1. Hf₃Cr₂C₂N₃ (R3m, rhombohedral): HISS largest atomic spin magnetic moment 2.672 Bohr magnetons